[DFT (r2SCAN)] Y-Pt-Cu compound Y2Pt3Cu [R-3m]: ρλ along the c-axis = 9.633 10⁻¹⁶ Ω m²
[r2SCAN+SOC] Fe-Co-Ni compound FeCoNi2 [P4/mmm]: density of states N(E) averaged over approximately E_F ± 0.2 eV = 0.557 states/eV per atom, largest local spin magnetic moment μ_spin = 3.005 μB, largest orbital moment magnitude on any atom = 0.068 μB
[DFT (PBEsol)] Ta6GaSb (tantalum gallium antimonide) [Pm-3]: density of states N(E) averaged over approximately E_F ± 0.2 eV = 1.179 states/eV per atom
[DFT (r2SCAN)] CsRb2Au3Sb2 (cesium rubidium gold antimonide) [R-3m] (remark: without LO-TO splitting): highest-frequency Γ mode without LO–TO splitting = 184 1/cm